Calculated properties

FeAlO₄H₂ in No. 6 by r²SCAN+rVV10 -> D_calc 4.05 g/cc, energy above the convex hull of competing phases 48 meV atom⁻¹, energy of cohesion 5.07 eV per atom
WBi₂SiO₈ in No. 82 by r²SCAN -> D_calc 8.33 g/cc, energy above the convex hull of competing phases 84 meV atom⁻¹, energy of cohesion 5.38 eV per atom
SnIr₂Mg in No. 225 by r²SCAN -> D_calc 13.94 g/cc, energy above the convex hull of competing phases 18 meV atom⁻¹, DOS at the Fermi level 0.43 per eV per atom
PbCdLa₆ in No. 225 by r²SCAN -> D_calc 7.29 g/cc, energy of cohesion 3.77 eV per atom, DOS at the Fermi level 1.083 per eV per atom